Calculated properties

Task: estimate the rev-vdW-DF2 result for Al(C₂H₅)₂(iPr-amd) adsorbed on Al-terminated Ni₂Al₃(101̄1) (iPr-amd: N,N'-diisopropylacetamidinate) (remark: some starts fell apart, so it may be short-lived).
Answer: d(C_ads–Al_surf), shortest 2.07 Å, d(N_ads–Al_surf), shortest 2.04 Å, maximum Al–C bond distance in the adsorbate 2.49 Å, length of the longest C-C bond within the adsorbed species 1.54 Å, maximum Al–N bond distance in the adsorbate 2.00 Å and maximum C–N bond distance in the adsorbate 1.58 Å

Task: estimate the rev-vdW-DF2 result for EtCp adsorbed on Al-terminated NiAl(100).
Answer: d(C_ads–Al_surf), shortest 2.03 Å and length of the longest C-C bond within the adsorbed species 1.58 Å

Task: estimate the rev-vdW-DF2 result for CHNH₂ adsorbed on Al/Cu-terminated θ-CuAl₂ (101) slab.
Answer: d(C_ads–Al_surf), shortest 1.96 Å, d(C_ads–Cu_surf), shortest 2.03 Å, d(N_ads–Al_surf), shortest 2.03 Å, C–H bond length in the adsorbate 1.10 Å, C–N bond length in the adsorbate 1.50 Å and N–H bond length in the adsorbate 1.03 Å